Calculated properties

crystal; symmetry; functional; mean hole effective mass mh* [mₑ]
RbInTe2; I4/mcm; r2SCAN+rVV10, averaged at 300 K; 0.84
Cd3Te2Br2; P-4m2; r2SCAN+rVV10, averaged at 300 K; 0.79
SrAg2GeS4; I222; r2SCAN+rVV10, averaged at 300 K; 0.45
Mg3Ga4Se9; P-3m1; r2SCAN+rVV10, averaged at 300 K; 2.28